## chalcopyrite magnesium germanium diarsenide, Ni atom occupying a Ge lattice site, 1-in-8 replacement
HSE06 results
remark: doubtful: it includes the strain energy of another functional's geometry
substitution energy: 2.13 eV

## Ga6AlPAs6 (space group R3m), neutral Cu interstitial, 42-atom cell
r2SCAN results
calculated widest gap near the Fermi level: 0.892 eV
calculated gap between filled and empty levels: 0.000 eV

## LaTi2Rh2 (space group I4/mmm)
r2SCAN+rVV10 results
density of states within about 0.4 eV of the Fermi level: 0.874 states/eV per atom

## Al3As2Sb (space group P1), Ge atom occupying an Al lattice site (site 4 of 6), 1-in-12 replacement
TPSS results
remark: doubtful: it includes the strain energy of another functional's geometry
substitution energy: 1.26 eV

## Ba2LaNbO6 (space group R-3)
DD-r2SCANH results
calculated widest gap near the Fermi level: 5.365 eV
calculated gap between filled and empty levels: 5.365 eV

## SrTi3O7 (space group P21/m)
r2SCAN results
hole mass (harmonic mean over directions): 2.304 m_e
median energy of the optical transitions: 6.887 eV

## Fe2Ni3 (space group C2/m)
r2SCAN+rVV10 results
density of states within about 0.4 eV of the Fermi level: 0.723 states/eV per atom
spin polarisation near the Fermi level: -62.43 %
largest spin moment on one atom: 3.037 μB

## Sr2AlGeP (0 1 0) surface (space group P21/m), 4.2 Å thin film
HISS results
calculated smallest direct gap: 0.850 eV

## MgH2OCl2 (1 0 0) surface (space group Pnma), 13.2 Å thin film
BLYP results
ionization potential: 6.76 eV

## chromium selenide bromide (CrSeBr) (space group P3m1), ultrathin sheet, 2 monolayers
HSEsol results
calculated band gap: 1.85 eV

## ZrCo6Si6 (space group P6/mmm)
LAK results
remark: doubtful: it includes the strain energy of another functional's geometry
formation energy: -0.26 eV per atom

## YCoAl5 (space group P4/mmm), Zn atom occupying an Al lattice site (12-fold site), 1-in-20 replacement
r2SCAN results
lattice constant a: 4.177 Å
lattice constant c: 6.826 Å
mean distance from the doped site to its 12 nearest neighbours: 2.971 Å
change in volume per atom: -0.299 %

## In3Ga2Al3P8 (space group Pm)
r2SCAN results
calculated widest gap near the Fermi level: 1.608 eV
calculated gap between filled and empty levels: 1.608 eV

## L12 Fe3Ge, Pt atom occupying a Ge lattice site, 1-in-8 replacement
LDA results
density of states within about 0.4 eV of the Fermi level: 1.066 states/eV per atom
spin polarisation near the Fermi level: -33.92 %
net spin moment of the cell: 50.97 μB
largest spin moment on one atom: 2.126 μB

## Ca6SeTe2S3 (space group C2)
SOGGA11 results
volume: 27.3 Å³ per atom

## beta-trilithium tantalate, vanadium atom occupying a Ta lattice site, 1-in-4 replacement
r2SCAN results
lattice constant a: 8.387 Å
lattice constant b: 8.402 Å
lattice constant c: 9.230 Å
mean distance from the doped site to its 6 nearest neighbours: 1.929 Å
change in volume per atom: -2.353 %

## V6CrOs5 (space group Immm)
r2SCAN+rVV10 results
volume: 13.2 Å³ per atom

## LiSrP (space group P63/mmc)
HSE06 results
calculated band gap: 2.07 eV

## LaAu4AgGa2 (11-20) surface (space group R-3m), 11.1 Å thin film
HSEsol results
remark: doubtful
density of states within about 0.2 eV of the Fermi level: 0.361 states/eV per atom

## chalcopyrite BeGeAs2 (1 1 0) surface, 15.3 Å thin film
PBEsol results
electron affinity: 4.76 eV

## Ca3SiO (space group Imma), C substituting for Si, 1 in 6
r2SCAN+D3(BJ) results
remark: doubtful: it includes the strain energy of another functional's geometry
substitution energy: 3.36 eV

## HfZr2Se2Te4 (space group P1), Sb atom occupying a Te lattice site (site 1 of 4), 1-in-16 replacement
rVV10 results
density of states within about 0.4 eV of the Fermi level: 0.282 states/eV per atom

## Mg2PdSn2, (101) film, about 9 Å thick (on the ordered crystal's own axes)
r2SCAN results
density of states within about 0.2 eV of the Fermi level: 0.192 states/eV per atom

## La4Au6CuAgAl8 (space group I-42m)
GAM results
volume: 20.9 Å³ per atom